First-principles data

When a nanosheet of SbBr3 (space group C2/m) (2-layer-thick film) is calculated with PBE+D3(BJ), the mean nearest-neighbour distance is 2.826 Å, the thickness d from the bottommost to the topmost atom is 9.756 Å and the mean interlayer spacing ⟨d⟩ is 6.448 Å.

We ran r²SCAN on a neutral Al vacancy defect in PdAl2 (space group Fm-3m) (48-atom host supercell) and found that its mean outward relaxation of the nearest neighbours around the defect is -0.124 Å and its largest displacement magnitude among host-lattice atoms is 0.125 Å.

When the (100) surface of RuP (space group Pnma) (8.2 Å film) is calculated with PBE, the density of states within about 0.2 eV of the Fermi energy is 0.785 states/eV per atom.

We ran PET-OMat-S (machine-learned potential) on the B27 TiSi(100) surface (9.8 Å thin film) and found that its γ_surf is 2.27 J/m2.

We ran LDA on NaCl-type AlAs and found that its density of states within about 0.4 eV of the Fermi energy is 0.380 states/eV per atom.

We ran r²SCAN on a neutral Ga vacancy defect (site 1 of 3) in ordered Ga0.5Al0.5N (space group Cm) (supercell size: 24 atoms, reference: pure elements) (remark: doubtful: it includes the strain energy of another functional's geometry) and found that its E_form is 7.34 eV.

When a neutral Ag antisite on the Cs site in Cs2AgSbCl6 double perovskite (30-atom host supercell) is calculated with PBEsol, the mean outward relaxation of the nearest neighbours around the defect is -0.039 Å and the largest displacement magnitude among host-lattice atoms is 0.959 Å.

We ran rev-vdW-DF2 on the (110) surface of rock-salt InP (space group Fm-3m) (5.9 Å film) and found that its density of states within about 0.2 eV of the Fermi energy is 0.720 states/eV per atom.

When Ni2GeSi (space group Pmc21) is calculated with r²SCAN (remark: doubtful: it includes the strain energy of another functional's geometry), the E_form is -0.36 eV atom⁻¹.

We ran r²SCAN+D3(BJ) on the (10-11) surface of Ba2N (space group R-3m) (13.4 Å film) (remark: doubtful: it includes the strain energy of another functional's geometry) and found that its γ_surf is 0.35 J/m2.

When ordered Zn0.75Cd0.25Te0.25Se0.75 (space group R3m) is calculated with PET-OMAD-S (machine-learned potential), the bulk modulus K is 56 GPa.

We ran PET-OMat-S+D3(BJ) (machine-learned potential) on SnPtS4 (space group C2/m) and found that its E_form is -0.51 eV atom⁻¹.

When a neutral As vacancy (site 2 of 3) in Ga2Al3P2As3 (space group Cm) (30-atom cell) is calculated with PBE, the mean outward relaxation of the nearest neighbours around the defect is -0.240 Å and the largest displacement magnitude among host-lattice atoms is 0.283 Å.

When MoGeSi (space group I4mm) is calculated with SevenNet-l3i5 (machine-learned potential), the average volume per atom is 14.6 Å³/atom.

We ran PBEsol on the Al(111) surface (16.3 Å thin film) and found that its density of states within about 0.2 eV of the Fermi energy is 0.434 states/eV per atom.

We ran PET-OMat-S (machine-learned potential) on a neutral Se vacancy defect (next to 2 Ta and 1 W) in ordered TaW0.5Mo0.5Se4 (space group Pmm2) (supercell size: 24 atoms, reference: pure elements) (remark: doubtful: it includes the strain energy of another functional's geometry) and found that its E_form is 2.77 eV.